Calculated properties

| Crystal | Functional | Shortest bond from adsorbate O to surface Rh [Å] | Shortest bond from adsorbate C to surface Rh [Å] | O-C bond length within the adsorbate [Å] | Longest C-C bond length within the adsorbate [Å] |
|---|---|---|---|---|---|
| c-CH(O)CHCHCHCHCH/Rh(111) | rev-vdW-DF2 | 1.98 | 2.12 | 1.41 | 1.52 |